Calculated properties

| compound | space group | case | method | result |
|---|---|---|---|---|
| rhombohedral La$_2$GeI$_2$ | R$\bar{3}$m | at 300 K | r²SCAN+rVV10 | median v$_g$ of heat-carrying phonons along the κ$_{max}$ direction 1.3 km/s; median lifetime of heat-carrying phonons along the direction of highest thermal conductivity 18 ps |
| rhombohedral ScP$_2$S$_6$ | R3 | at 300 K | r²SCAN+rVV10 | κ-weighted median phonon group velocity for transport along the least conductive direction 1.8 km/s; median τ of heat-carrying phonons along the direction of lowest κ 20 ps |
| BaBiO2I | Cmcm | at 600 K | DFT (r2SCAN) | median v$_g$ of heat-carrying phonons along the κ$_{max}$ direction 1.6 km/s; median lifetime of heat-carrying phonons along the direction of highest thermal conductivity 4.3 ps |
| monoclinic AgPtTeO$_6$ | C2/c | at 600 K | DFT (r2SCAN) | median v$_g$ of heat-carrying phonons along the κ$_{max}$ direction 2.0 km/s; median lifetime of heat-carrying phonons along the direction of highest thermal conductivity 6.8 ps |